DFT results

Task: estimate the PBEsol result for MgHfIrTl (space group F-43m) (on the lattice of MgHfIrAl).
Answer: calculated minimum direct energy gap 1.239 eV